Formula & Symmetry & System & Functional & Result \\
\hline
wurtzite GaN & - & shear strain of +2.25% between the [11$\bar{2}$0] and [1$\bar{1}$00] directions & GFN1-xTB (tight binding) & energy relative to the unstrained cell 1.135 meV/atom; shear stress 1.247 GPa \\
IrPd & #187 & - & PBEsol+DMFT & largest lasting moment of a d shell in the paramagnet 0.060 μB; largest instantaneous moment of a d shell 0.779 μB; mass enhancement of the quasiparticles 1.043 \\